First-principles data

| crystal | symmetry | system | method | remark | substitution energy [eV] |
|---|---|---|---|---|---|
| fcc Rh | - | Zn on a lattice site, substitution level 1/27 | optB88-vdW | doubtful: it includes the strain energy of another functional's geometry | -0.31 |
| Hf3Sc5N8 | No. 166 | P dopant on a N site (next to 3 Hf and 3 Sc), substitution level 1/16 | GGA-PBEsol | - | 3.68 |
| Fe3Ta2Ti | No. 123 | Mn dopant on a Fe site (14-fold site), substitution level 1/12 | GGA-PBEsol | - | -0.11 |
| Pb5SSe2Te2 | Fmm2 | Sb substituting for Te (site 1 of 2), 1 in 6 | GGA-PBEsol | - | 1.09 |
| Al6ZnPdSr2 | No. 148 | In dopant on an Al site, substitution level 1/24 | HSE | doubtful: it includes the strain energy of another functional's geometry | 0.26 |
| SnZnRh | No. 216 | Ni dopant on a Zn site, substitution level 1/8 | SCAN+rVV10 | doubtful: it includes the strain energy of another functional's geometry | 0.84 |
| Mn5Si3-type Zr5Si3 | No. 193 | Mo dopant on a Zr site (8-fold site), substitution level 1/20 | HSE | - | 0.53 |
| InScMgS4 | No. 74 | O dopant on a S site (next to 1 In, 1 Mg and 2 Sc), substitution level 1/16 | MACE-MPA-0 (machine-learned potential) | - | -1.60 |
| Al2C | No. 164 | Pb dopant on an Al site, substitution level 1/18 | PET-OMat-S (machine-learned potential) | - | 2.99 |
| InMgSrBa | No. 216 | Ag dopant on a Mg site, substitution level 1/8 | HSE | doubtful | -0.12 |
| W2As3 | No. 12 | Zn dopant on a W site (8-fold site), substitution level 1/12 | vdW-DF2 | doubtful: it includes the strain energy of another functional's geometry | 0.88 |
| GeBi2Te4 | No. 166 | Au dopant on a Ge site, substitution level 1/4 | rVV10 | - | 0.73 |
| SnZnS2 | - | Cu substituting for Zn in a sheet, 1 in 8 | r²SCAN | - | 1.51 |
| Ta2RuCo5 | Cmmm | Ni substituting for Ru, 1 in 4 | r²SCAN | - | -0.27 |
| GaZr3N2 | No. 194 | Zn dopant on a Ga site, substitution level 1/6 | GGA-PBEsol | - | 1.01 |
| Ti2CoPdGe2 | Amm2 | Cu substituting for Co (next to 4 Ge, 2 Pd and 6 Ti), 1 in 6 | SevenNet-l3i5 (machine-learned potential) | - | 0.32 |
| Cu3Au-type SnPt3 | - | Zn dopant on a Pt site, substitution level 1/24 | GGA-PBEsol | doubtful | 0.06 |
| Ni6GeTe2 | No. 107 | S dopant on a Te site (8-fold site), substitution level 1/8 | HSE | - | -0.08 |
| SnSb3 | R-3m | Si substituting for Sb, 1 in 24 | GGA-PBEsol | - | 0.66 |
| In5PtY3 | No. 157 | Hg dopant on an In site (9-fold site), substitution level 1/15 | HSE | - | -0.10 |
| LaNi6Si4 | P-6m2 | In substituting for Si (9-fold site), 1 in 12 | TM | doubtful: it includes the strain energy of another functional's geometry | 2.12 |
| alpha′-Ga2S3 | No. 9 | As dopant on a S site (site 1 of 3), substitution level 1/24 | HSE | - | 1.99 |
| ZrS | No. 129 | O dopant on a S site, substitution level 1/16 | HSE | doubtful: it includes the strain energy of another functional's geometry | -0.64 |
| Al5Pd | No. 140 | Sn dopant on an Al site (9-fold site), substitution level 1/40 | optB88-vdW | doubtful: it includes the strain energy of another functional's geometry | 0.48 |
| KRb2TeH | No. 123 | As dopant on a Te site, substitution level 1/8 | HSE | - | 2.85 |
| ZrTi2C3 | I4/mmm | N substituting for C (next to 2 Ti and 4 Zr), 1 in 15 | BEEF-vdW | doubtful: it includes the strain energy of another functional's geometry | -2.14 |
| B2 RuAl | Pm-3m | Sb substituting for Ru, 1 in 16 | PET-MAD-S 1.6 (machine-learned potential) | - | 1.64 |
| Ca3In12Sn | P4/mmm | Mg substituting for In (site 3 of 5), 1 in 24 | optB88-vdW | doubtful: it includes the strain energy of another functional's geometry | 0.16 |
| 3R graphite (C) | - | Li on a lattice site, substitution level 1/50 | r²SCAN+rVV10 | - | 6.63 |
| Zn2Hg3CdS6 | No. 156 | Au dopant on a Zn site (site 2 of 2), substitution level 1/6 | GGA-PBEsol | - | 2.26 |
| PdV5 | No. 12 | Cr dopant on a vanadium site (site 2 of 3), substitution level 1/20 | PET-OMat-S (machine-learned potential) | - | 0.29 |
| 1T-VSe2 | - | Br dopant on a Se site, substitution level 1/18 | N12 | doubtful: it includes the strain energy of another functional's geometry | -0.75 |